{"compound": "VGe2", "space_group": "Fddd, no. 70", "method": "r2SCAN meta-GGA", "cell volume per atom [Å^3/atom]": 14.7}
{"compound": "Ti2Bi2Sr2OF2", "space_group": "I4/mmm, no. 139", "method": "r2SCAN meta-GGA", "bulk modulus K [GPa]": 68}
{"compound": "La2Ag4InSn3", "space_group": "P-4m2", "method": "r2SCAN meta-GGA", "Sn 5p PDOS at EF (states/eV/Sn atom)": 0.41}
{"compound": "pyrite-type PbO2", "method": "r2SCAN meta-GGA", "Pb 6s PDOS at EF (states/eV/Pb atom)": 0.00, "Pb 6p PDOS at EF (states/eV/Pb atom)": 0.001, "O 2p PDOS at EF (states/eV/O atom)": 0.062}